Simulation summary

compound, space group, system, method, remark, electron affinity [eV]
VNICl3, -, "sulfur on the chlorine site (site 3 of 3) in a sheet, 5.56% S", hybrid DFT (HSE06), doubtful, 5.83
In4GaNAs4, I-4, "(100) surface, 4.5 Å film", hybrid DFT (HSE06), -, 4.31
MgSnBi2(110) slab, I-42d, 11.9 Å film, PBEsol+D3(BJ), -, 4.19
La2OS2, -, "thin film exposing the (010) face, about 8 Å thick (on the ordered crystal's own axes)", DFT (PBEsol), -, 2.81
Na2CdSTe(11-20) slab, P3m1, 11.4 Å film, DFT (PBEsol), -, 3.07
ScSeS(110) slab, P-1, 11.5 Å film, r²SCAN-L, -, 4.50
Ga2PAs, P21/m, "(010) surface, 5.9 Å film", MS-B86bl, -, 4.67
CaAuAs(11-20) slab, P6_3mc, 11.0 Å film, HISS, -, 3.01
Pb2SnS3, Pmmn, "(110) surface, 11.7 Å film", DFT (PBEsol), -, 3.59
ordered Mg0.2Cd0.2Zn0.6Te(11-20) slab, R3m, 6.6 Å film, DFT (r2SCAN), -, 3.46
ordered AlAs0.4Sb0.6(010) slab, Cm, 6.3 Å film, HSE12s, -, 4.92
SrNiF6(11-20) slab, R-3m, 10.7 Å film, HISS, -, 7.20
TiGeTe4, -, "neutral tellurium on the titanium site in a sheet, 36-atom cell", hybrid DFT (HSE06), doubtful, 3.93
Ga2GeTe, I-42d, "(110) surface, 8.4 Å film", DFT (LDA), -, 4.25
LiBa2CuP2(11-20) slab, P-6m2, 4.3 Å film, WC, -, 0.85
RbK2SnSb3(010) slab, Cm, 8.6 Å film, DFT (PBEsol), -, 3.26